Calculated properties

amorphous In-Zn-O with In:Zn = 1:5, O atom (neighbours Zn at 1.89 Å (which has 4 O), Zn at 1.91 Å (4 O), Zn at 1.93 Å (4 O)), defect-free, quenched sample 1, 1 eV broadening, energy scale calibrated to ZnO's measured peak by r²SCAN with half a core hole (remark: such values missed their lab check; a learned potential made the glass) → oxygen K-edge photoabsorption onset (defined by σ reaching 0.25 Mb) 531.45 eV, spectral centroid Ec of the oxygen K-edge absorption in the range 528 to 548 eV 538.70 eV, photon energy of the 1st of 2 absorption maxima at the oxygen K edge 534.3 eV, energy position of oxygen K-edge XANES peak 2 of 2 541.8 eV
a-In–Ga–Zn–O with cation ratio In:Ga:Zn = 10:1:1, O atom (neighbours Zn at 2.03 Å (which has 5 O), In at 2.11 Å (5 O), In at 2.16 Å (6 O), In at 2.28 Å (7 O)), defect-free, quenched sample 6, 1 eV broadening, energy scale calibrated to ZnO's measured peak by LAK with a full core hole on r²SCAN geometries (remark: such values missed their lab check; a learned potential made the glass) → oxygen K-edge photoabsorption onset (defined by σ reaching 0.25 Mb) 531.33 eV, spectral centroid Ec of the oxygen K-edge absorption in the range 528 to 548 eV 538.62 eV, photon energy of the 1st of 3 absorption maxima at the oxygen K edge 533.8 eV, energy position of oxygen K-edge XANES peak 2 of 3 538.3 eV, O K-edge XAS peak energy E_peak (3rd of 3) 545.6 eV